* tetragonal YMnRuP2 (space group I-4m2, tetragonal): HISS calculated energy gap 0.00 eV
* tetragonal TiNiSi4 (space group P4/mmm, tetragonal), +1.6% equibiaxial strain in (100), other strain components zero: DFT-HSE06 calculated energy gap 0.00 eV
* OsO4 (space group I-42m), at 2 GPa: DFT (LDA) calculated energy gap 2.93 eV
* RhNiCuAl3 (space group Amm2): HSEsol calculated energy gap 0.00 eV